In-Ga-Zn oxide (amorphous, 3:1:1 metal atomic ratio), Ga atom (bonded to 4 O; to 5 O without the defect; 3.86 Å from the defect) at interstitial H (charge +1; as a hydroxyl; nearest metals Ga at 2.6 Å, In at 2.6 Å, In at 2.6 Å, In at 3.0 Å and Zn at 3.2 Å); LAK on r2SCAN geometries (remark: such values missed their lab check; a learned potential made the glass); C_Q (e²qQ/h) of ⁷¹Ga 8.2 MHz
amorphous In-Ga mixed oxide with a molar In-to-Ga ratio of 1:5, Ga atom (bonded to 5 O; 3.82 Å from the defect) at an O vacancy holding one H (charge -1; as H on metal; the missing O was bonded to 3 Ga; nearest metals Ga at 1.8 Å, Ga at 1.9 Å, Ga at 2.2 Å, Ga at 3.3 Å and Ga at 3.9 Å); r2SCAN (remark: such values missed their lab check; a learned potential made the glass; metals trap two of the electrons, and in HSE06 such forms are almost never as stable as charge +1); C_Q (e²qQ/h) of ⁷¹Ga -9.8 MHz; quadrupolar asymmetry parameter η<sub>Q</sub> 0.77
InGaZnO<sub>4</sub> in the amorphous phase, Ga atom (bonded to 4 O; 2.27 Å from the defect) at interstitial H (charge +1; as a hydroxyl; nearest metals Ga at 2.3 Å, Ga at 2.4 Å, Zn at 2.6 Å, Zn at 2.6 Å and Ga at 2.9 Å); r2SCAN (remark: such values missed their lab check; a learned potential made the glass); C_Q (e²qQ/h) of ⁷¹Ga -11.1 MHz; quadrupolar asymmetry parameter η<sub>Q</sub> 0.46
In-Ga-Zn oxide (amorphous, 1:2:1 metal atomic ratio), Ga atom (bonded to 4 O; 3.29 Å from the defect) at an O vacancy holding two H (charge 0; as two H on metals; the missing O was bonded to 1 In, 2 Ga and 1 Zn; nearest metals Ga at 1.8 Å, Ga at 2.1 Å, In at 2.1 Å, Zn at 2.6 Å and Zn at 3.6 Å); HSE06 on r2SCAN geometries (remark: such values missed their lab check; a learned potential made the glass); C_Q (e²qQ/h) of ⁷¹Ga 18.9 MHz
In-Ga-Zn oxide (amorphous, 3:2:1 metal atomic ratio), Ga atom (bonded to 4 O at 1.78 to 1.90 Å), melt-quench model no. 2, without defects; LAK on r2SCAN geometries (remark: such values missed their lab check; a learned potential made the glass); C_Q (e²qQ/h) of ⁷¹Ga -22.7 MHz
amorphous Ga-Zn mixed oxide with a molar Ga-to-Zn ratio of 5:1, Ga atom (with a share of the trapped electrons; neighbours O at 1.89, 1.98 and 2.05 Å; nearest metal Ga at 2.48 Å; 1.66 Å from the defect) at an O vacancy holding one H (charge -1; as H on metal; the missing O was bonded to 3 Ga; nearest metals Ga at 1.5 Å, Ga at 1.7 Å, Ga at 2.1 Å, Ga at 3.2 Å and Ga at 3.4 Å); r2SCAN (remark: such values missed their lab check; a learned potential made the glass; metals trap two of the electrons, and in HSE06 such forms are almost never as stable as charge +1); C_Q (e²qQ/h) of ⁷¹Ga -37.1 MHz; quadrupolar asymmetry parameter η<sub>Q</sub> 0.38
amorphous Ga-Zn mixed oxide with a molar Ga-to-Zn ratio of 1:2, Ga atom (neighbours O at 1.91, 1.93, 1.93, 1.96 and 1.97 Å; nearest metal Zn at 2.77 Å; 3.17 Å from the defect) at interstitial H (charge +1; as a hydroxyl; nearest metals Zn at 2.5 Å, Zn at 2.5 Å, Zn at 2.7 Å, Zn at 2.9 Å and Zn at 3.2 Å); HSE06 on r2SCAN geometries (remark: such values missed their lab check; a learned potential made the glass; includes a lasting rearrangement of the glass); C_Q (e²qQ/h) of ⁷¹Ga 18.8 MHz; quadrupolar asymmetry parameter η<sub>Q</sub> 0.79
In-Ga-Zn oxide (amorphous, 2:1:2 metal atomic ratio), Ga atom (bonded to 5 O; 3.49 Å from the defect) at interstitial H (charge -1; as H on metal; nearest metals Ga at 1.6 Å, Ga at 2.1 Å, Zn at 2.9 Å, Ga at 3.2 Å and Ga at 3.2 Å); HSE06 on r2SCAN geometries (remark: such values missed their lab check; a learned potential made the glass; usually not the lowest form at this charge); C_Q (e²qQ/h) of ⁷¹Ga 19.1 MHz
amorphous In-Ga mixed oxide with a molar In-to-Ga ratio of 1:1, Ga atom (bonded to 5 O; 3.86 Å from the defect) at an O vacancy (charge +2; the missing O was bonded to 4 In; nearest metals In at 2.1 Å, In at 2.2 Å, In at 2.5 Å, In at 2.7 Å and Ga at 3.7 Å); HSE06 on r2SCAN geometries (remark: such values missed their lab check; a learned potential made the glass); C_Q (e²qQ/h) of ⁷¹Ga -13.6 MHz
Ga<sub>2</sub>O<sub>3</sub> in the amorphous phase, Ga atom (bonded to 4 O; to 5 O without the defect; 2.30 Å from the defect) at an O vacancy holding one H (charge +1; as H on metal; the missing O was bonded to 4 Ga; nearest metals Ga at 1.8 Å, Ga at 2.1 Å, Ga at 2.2 Å, Ga at 2.3 Å and Ga at 3.4 Å); LAK on r2SCAN geometries (remark: such values missed their lab check; a learned potential made the glass); C_Q (e²qQ/h) of ⁷¹Ga -17.0 MHz
In-Ga-Zn oxide (amorphous, 4:2:3 metal atomic ratio), Ga atom (bonded to 4 O; 3.16 Å from the defect) at interstitial H (charge +1; as a hydroxyl; nearest metals In at 2.7 Å, Ga at 2.7 Å, In at 2.8 Å, In at 2.8 Å and Ga at 3.2 Å); HSE06 on r2SCAN geometries (remark: such values missed their lab check; a learned potential made the glass); C_Q (e²qQ/h) of ⁷¹Ga 16.1 MHz
In-Ga-Zn oxide (amorphous, 2:1:1 metal atomic ratio), Ga atom (bonded to 4 O; 2.78 Å from the defect) at an O vacancy holding two H (charge 0; as two H on metals; the missing O was bonded to 1 In, 1 Ga and 1 Zn; nearest metals Zn at 1.5 Å, Ga at 2.0 Å, In at 2.2 Å, Ga at 2.8 Å and Zn at 3.7 Å); LAK on r2SCAN geometries (remark: such values missed their lab check; a learned potential made the glass); C_Q (e²qQ/h) of ⁷¹Ga -22.1 MHz